First-principles data

According to GFN1-xTB (tight binding), WSSe (space group P3m1) has an energy relative to the P63mc order of -0.366 meV/atom.